Computed values

* amorphous phase of TiSi2O6, reaction Si-O + NH3 → Si-NH2 + H-O of one molecule with one Si-O bond, at one 1.61 Å bond selected for low product energy, attacked Si coordinated by 4 O, leaving O by 1 Si and 1 Ti, Si–O–Ti angle 159°: r²SCAN+rVV10 (remark: barely checked against measurements; a learned potential made the glass; other bonds change too; probably about 0.2 eV too low, to judge by coupled cluster on molecules; the search is unsure in glasses with a metal; the highest of 3 saddles) barrier to reaction from the molecule's energetically most favourable state beside the bond 0.65 eV
* gas-phase dissociative electron attachment e⁻ + YCl3(PMe3) → YCl2(PMe3)⁻ (as loosely held pieces) + Cl: B2GP-PLYP-D3(BJ)//ωB97X-D3(BJ) (remark: not checked against measurements; a ground state's spin is unsure) 0 K thermochemical threshold energy 5.15 eV
* amorphous 2:3:1 indium-gallium-zinc oxide, Zn atom (with a share of the trapped electrons; neighbours O at 1.90, 1.96 and 2.08 Å; nearest metal Zn at 2.62 Å; 3.04 Å from the defect) at interstitial H (charge -1; as a hydroxyl; nearest metals Ga at 2.3 Å, In at 2.8 Å, In at 2.8 Å, In at 2.9 Å and Ga at 2.9 Å): HSE06 on r²SCAN geometries (remark: such values missed their lab check; a learned potential made the glass; metals trap two of the electrons, and in HSE06 such forms are almost never as stable as charge +1; includes a lasting rearrangement of the glass) C_Q (e²qQ/h) of ⁶⁷Zn -16.9 MHz, quadrupolar asymmetry parameter η_Q 0.80
* cluster of 2 Mo atoms on the clean β-Si3N4(0001) surface, putative global minimum, unreacted with the surface: PBEsol (remark: the same calculation in r2SCAN+rVV10 missed its lab check; an atom lies within the surface; the intact adatom is only metastable; the surface is metastable, as it has a lower form) −E_form per atom of the adsorbed cluster, relative to isolated adatoms (positive = stable) 0.51 eV, energy to remove one atom from the cluster as an isolated adatom 1.02 eV
* otherwise H-covered diamond(110), reaction H(g) + CH3* → CH2* + H2(g) (abstraction by a radical) at a surface C atom, a neighbouring C bears H, 1.07 nm² cell: rev-vdW-DF2//r²SCAN+rVV10 (remark: not checked against measurements) adsorption energy before reaction (negative if bound) -0.21 eV, overall reaction energy, from separated reactants to separated products -0.63 eV, energy of the adsorbed products relative to the separated reactants, before desorption -0.69 eV, energy needed to release the adsorbed product into the gas phase 0.06 eV
* ZrC in Fm-3m, dissolved Bi, rich limits set by the pure elements or spontaneous vacancies, ignoring other compounds: optB86b-vdW on r²SCAN geometries (remark: the same calculation in r2SCAN missed its lab check) Zr-rich equilibrium activation enthalpy of diffusion via V_C, with its most stable site as the zero of energy 3.40 eV, activation energy for C-vacancy-mediated diffusion at equilibrium under C-rich conditions, referenced to the most stable site 5.54 eV
* amorphous InGaZnO4 with 6.9 OH per nm², band of the bend of OH bonded to Ga and In (the 3rd highest in wavenumber of 3 such; one mode per cell) at the reacting site after the step O-H* + MoO2Cl2 → O-MoO2Cl* + HCl, 1.2 nm² cell: PBEsol (remark: such values missed their lab check in r2SCAN+rVV10; one small patch, and a learned potential made the glass; the product may have lower forms) harmonic vibrational frequency 697 cm^-1
* polar orthorhombic (Pca21) HfO2 with Y on 6.25% of the cation sites and compensating vacancies on 1.56% of the O sites, (111) film at -3% biaxial strain, one quasi-random Hf30Y2O63 cell, uniform polarization reversal with the polar and spacer layers swapping roles: HSE06 on r²SCAN+rVV10 geometries (remark: not checked against measurements) energy barrier for polarization reversal 37.0 meV per formula unit
* gaseous RuF2(CO)4, name: tetracarbonyldifluororuthenium: binary-encounter-Bethe (BEB) theory on G0W0 levels//ωB97X-D3(BJ) (remark: not checked against measurements) total electron-impact ionization cross section Q_ion(70 eV) 18.5 Å², total electron-impact ionization cross section Q_ion(100 eV) 19.3 Å², total electron-impact ionization cross section Q_ion(200 eV) 16.9 Å², total electron-impact ionization cross section Q_ion(500 eV) 10.7 Å², total electron-impact ionization cross section Q_ion(1000 eV) 6.72 Å²
* Li and Hf co-doped wurtzite AlN (4.17% and 8.33% of cation sites, respectively), fully relaxed, one Al42Hf4Li2N48 SQS, uniform switching through the layered hexagonal (P6_3/mmc) structure: LDA (remark: not checked against measurements) energy barrier for polarization reversal 126.5 meV per formula unit, total energy change on polarization reversal with the dopant configuration frozen -0.1 meV per formula unit, spontaneous polarization P_s (half the switched charge along c) 128.8 μC/cm²
* Ca and Zr co-doped wurtzite AlN (8.33% and 8.33% of cation sites, respectively), biaxially strained (+1%) (0001) film, single Al40Ca4Zr4N48 SQS, coherent polarization reversal through the layered hexagonal phase: r²SCAN+rVV10 transition-state cell volume normalised by the number of cation sites 20.45 Å³, lattice parameter ratio c/a of the transition-state structure 1.391, calculated E_g (at the transition state) 1.89 eV
* alpha-quartz silica, Zr_Si-B_Si pair, charge 0, spin 1/2, about C1 symmetry, nucleus: Zr with 5 O at 1.91 to 2.84 Å, part of the defect, 2.06 Å from the atom with the most spin: HSE06 ⁹¹Zr quadrupole coupling constant C_Q 33.7 MHz, electric field gradient asymmetry parameter 0.83, Voronoi spin population of the atom 0.003 electrons, p-projected spin magnetization within the atom's PAW sphere 0.002 electrons, N_d↑ − N_d↓ in the atom's PAW sphere -0.003 electrons, f-electron spin density integrated over the atomic PAW sphere 0.001 electrons
* nitrogen substituting for oxygen in amorphous gallium zinc oxide with Ga:Zn = 2:1, site: O, original coordination: 2 Ga (1.80, 1.84 Å) + 1 Zn (2.13 Å), Fermi level: CBM, reference states: ½N2 and ½O2: HSE06 (remark: a learned potential made the glass; not checked against measurements, and a related check on crystals missed; one site in one model) E_f (q = +1) 5.71 eV, E_f (q = -1) 2.99 eV
* orthorhombic MgZnO2 in Pmc21, Re_Mg, alloy with ordered site occupancies: r2SCAN (remark: this charge state isn't settled) Bader charge on Re for defect charge state q = +2 2.01 e, Bader charge on Re for defect charge state q = +1 1.61 e
* thermal ALD of TiN on N/Ti-terminated TiN(100) from Ti(N(CH3)2)3Cp, then H2, then NH3, doses: 10 Pa for 2 s then 100 Pa for 10 s then 100 Pa for 10 s, with 5 s purges: a mean-field microkinetic model on rev-vdW-DF2 (worse than guessing on published processes) (remark: this model missed its lab check; the model lacks some of a nitride's states, so a lack of growth may be false; growth from the precursor alone may be false; the model has no sink for the precursor's carbon, so any that stays limits growth; no growth of TiN; that may be false, as this functional puts deposition too far uphill) net N deposition per ALD cycle at 100 °C 0.00 atoms/nm², net Ti deposition per ALD cycle at 100 °C 0.00 atoms/nm², net N deposition per ALD cycle at 200 °C 0.00 atoms/nm², net Ti deposition per ALD cycle at 200 °C 0.00 atoms/nm², net N deposition per ALD cycle at 300 °C 0.069 atoms/nm², net Ti deposition per ALD cycle at 300 °C 0.069 atoms/nm²
* extra Rh atom in ordinary-density amorphous SiO2 built by bond switching, charge state 0, averaged over the lowest-energy site in each cell: DD-PBE0 on r²SCAN geometries (remark: not checked against measurements; the glass is a bond-switching model) incorporation energy relative to an isolated Rh atom -0.73 eV
* Ru(acac)2(CO)2 adsorbed on Ru/Si-terminated CsCl-type RuSi(110), acac: acetylacetonate: rev-vdW-DF2 (remark: this method missed its lab check) adsorption energy (negative values indicate binding) -1.09 eV
* rhombohedral bismuth selenide in R-3m, Ni_i: r²SCAN+rVV10 with HSE06 band edges (remark: a lower state may be missing; a further charge may be stable; this method missed its lab check) maximum stable charge state 2 e, minimum stable charge state 0.00 e
* zincblende indium phosphide, H_i-O_P pair, charge +1, spin 1/2, about C3v symmetry, nucleus: P with 4 In at 2.55 to 2.56 Å, 8.11 Å from the atom with the most spin, mean of 3 alike: DD-PBE0 on HSE06 geometries (remark: this charge is never the stable one; the isotropic part lacks core polarization) isotropic ³¹P hyperfine coupling constant 28.7 MHz, b(³¹P) (A∥ = a + 2b) 4.78 MHz
* H-Si(110) surface with each top Si atom singly terminated, etch step (*Si)(*SiH)2Si• + PF5(g) → (*Si)(*SiH)2SiF + PF4(g) (the dangling bond taking F from PF5), lateral cell size: 1.25 nm²: HSE06-D3(BJ)//r²SCAN+rVV10 with a ωB97M-V cluster correction (remark: not checked against measurements) reactant adsorption energy (negative if bound) -0.08 eV, energy of the separated products relative to the separated reactants -0.21 eV, reaction energy before product desorption (relative to isolated reactants) -0.48 eV, energy required to desorb the volatile reaction product 0.28 eV
* Ru at the Σ5 (001) twist grain boundary in fcc Ir, substituting for Ir, 1.35 solute atoms per nm²: r²SCAN + Landauer transport (remark: this method missed its lab check on pure metals' clean boundaries; may not be converged) solute-induced increase in specific grain boundary resistance 0.015 fΩ m², specific resistance (resistance × area) 0.619 fΩ m², mean probability of electron backscattering at the interface 55.6 %, Landauer conductance per unit cross-sectional area 0.8992 ×10¹⁵ S/m²
* gaseous Ga(NMe2)2, name: bis(dimethylamido)gallium: G0W0@ωB97X-D3(BJ)//ωB97X-D3(BJ) (remark: not checked against measurements) binding energy of occupied level 7 counted down from the HOMO, degenerate levels counted once 12.9 eV, binding energy of occupied level 8 counted down from the HOMO, degenerate levels counted once 13.1 eV, binding energy of occupied level 9 counted down from the HOMO, degenerate levels counted once 13.7 eV, binding energy of occupied level 10 counted down from the HOMO, degenerate levels counted once 14.8 eV, binding energy of occupied level 11 counted down from the HOMO, degenerate levels counted once 15.3 eV, binding energy of occupied level 12 counted down from the HOMO, degenerate levels counted once 15.5 eV
* the aqueous equilibrium [Co(C6H5N3)(H2O)5]³⁺ ⇌ [Co(C6H5N3)(OH)(H2O)4]²⁺ + H⁺, ligand, in any protonation state: benzotriazole: PBE0-D3(BJ)/SMD//B3LYP-D4 with 12 explicit outer waters (remark: the same calculation in ωB97M-V/SMD missed its lab check; the method's mean absolute error on like measurements is 2.2 log units) ionisation constant pKa at 25 °C 0.6
* Si3Ge in the P-4m2 structure with 2.08% substitution of Si by Zn (7.5×10²⁰ cm⁻³), ordered alloy host, neutral dopants in a periodic supercell, site with 2 Si and 2 Ge neighbors, lattice fixed at undoped r2SCAN values, C_2v site, without spin-orbit coupling: HSE06 on r²SCAN geometries (remark: not checked against measurements; another form is close in energy, and other methods may prefer it) penetration of the Fermi level into the valence band of the impurity-free host with as many holes in a uniform negative background 0.446 eV
* monoclinic hafnium oxide, Sn_Hf-S_O pair, charge -1, spin 1/2, on the O site with 3 Hf at a mean 2.08 Å, about C1 symmetry, nucleus: O with 3 Hf at 2.11 to 2.19 Å, 2.46 Å from the atom with the most spin: HSE06 (remark: this charge is never the stable one) oxygen-17 hyperfine interaction tensor eigenvalue closest to zero -29.6 MHz, principal component of A(¹⁷O) with the second-largest magnitude -29.8 MHz, ¹⁷O HFC principal value A_ii (greatest in magnitude) -43.1 MHz, core-polarization contribution to the ¹⁷O isotropic hyperfine coupling constant 2.94 MHz
* the aqueous cleavage of the Sc-N bond of ScF2(H2O)-NHSc(OH)2(H2O) (a cluster model of ScN) by OH⁻, 3 further explicit waters, etchant at 1 mol/L, hydrolysis: ωB97M-V/C-PCM//B3LYP-D4 (remark: this method missed its lab check; the metal has fewer neighbors than in many solids, so may react far more easily than its film; the metal may hold too few waters; ωB97M-V's barriers on metals are below measured ones; forms with a further bridge, which can be much lower, were left out) ΔG‡ at 25 °C (maximum rise in G from the reactants or any prior minimum) 49.1 kJ/mol, log10 of the pseudo-first-order Eyring rate constant per bond in s⁻¹ at 25 °C and 1 mol/L etchant 4.2
* zircon (ZrSiO4), Ni_Si: HSE06 d_min(Ni–O), q = +1 1.68 Å, Ni dopant offset from the lattice site at q = +1 0.00 Å, d_min(Ni–O), q = 0 1.73 Å, Ni dopant offset from the lattice site at q = 0 0.00 Å, d_min(Ni–O), q = -1 1.79 Å, Ni dopant offset from the lattice site at q = -1 0.00 Å
* reaction Co(acac)2* → Co(CH3C(O)CHC(CH2)O)(acac)* + H* on Si-terminated CoSi2(111) precovered with 4.0 CH3 per nm², 1.49 nm² cell, acac: acetylacetonate: harmonic transition-state theory on RPBE//rev-vdW-DF2 (remark: the surface itself rearranges; may be too fast, as any rise to the separated fragments isn't counted) log10 of the unblocked reaction probability per gas-surface encounter at 300 °C (no blocking by the layer) -22.6
* YAl3N4 in Cm, Sr on Y's site, an ordered alloy: HSE06 (remark: not checked against measurements) 0–0 transition energy for electron capture starting from charge state 0 2.67 eV, reorganisation energy λ for electron capture by a centre of charge 0 0.86 eV, average phonon energy for electron capture in charge state 0 66 meV, lower bound on the electron–phonon coupling strength (Huang–Rhys S) for electron capture at defect charge 0 12.9, classical barrier for nonradiative electron capture in the 0 charge state 0.96 eV, PL peak position for radiative electron capture by the 0 charge state 1.82 eV
* gas-phase ion-pair formation e⁻ + NbF4(OiPr) → NbF4⁻ + OiPr⁺ (rearranged) + e⁻: r²SCAN-D4//ωB97X-D3(BJ) (remark: not checked against measurements) 0 K thermochemical threshold energy 8.43 eV
* wurtzite ZnO(10-10) bearing 11.9 F per nm² after fluorination, C atom (in C3H9Si; bonded to 3 H and Si; one of 3 alike) of reacted SiMe3Cl (split into C3H9Si (on F) and Cl (on Zn)), surface coverage 0.75 nm⁻²: r²SCAN ΔSCF on r²SCAN+rVV10 geometries (remark: not checked against measurements; the surface is metastable, as it has a lower form; other products may be lower) C 1s binding energy minus that of C bonded to 3 H and one Si in Si(CH3)3Cl gas -0.17 eV, ΔE_IS(C 1s) relative to C bonded to 3 H and Si in gaseous SiMe3Cl 0.63 eV, screening contribution to the C 1s binding-energy shift relative to C bonded to 3 H and Si in chlorotrimethylsilane vapour -0.80 eV
* amorphous indium gallium oxide with an atomic In:Ga ratio of 1:1, In atom (bonded to 6 O; 3.68 Å from the defect) at an O vacancy with one H 4.3 Å away (charge -1; as H on metal; the missing O was bonded to 1 In and 2 Ga; the metals nearest to the vacant site are Ga at 1.6 Å, Ga at 1.7 Å, In at 1.8 Å, Ga at 2.7 Å and Ga at 4.2 Å): HSE06 on r²SCAN geometries (remark: such values missed their lab check, which had only other elements; a learned potential made the glass; metals trap two of the electrons, and in HSE06 such forms are almost never as stable as charge +1) ¹¹⁵In quadrupolar coupling constant C_Q 197 MHz